Computed values

## Hf6 In2 Ru1 [P-62m], neutral ruthenium-on-hafnium antisite defect (Ru_Hf) (13-fold site), supercell of 27 atoms
r2SCAN+SOC results
density of states N(E) averaged over approximately E_F ± 0.4 eV: 0.841 states/eV per atom

## wolframite-type FeMoO4
DFT-PBEsol results
density of states N(E) averaged over approximately E_F ± 0.4 eV: 0.502 states/eV per atom
spin polarisation of the electronic states near the Fermi level: -96.38 %
maximum site-projected spin moment: 3.442 μ_B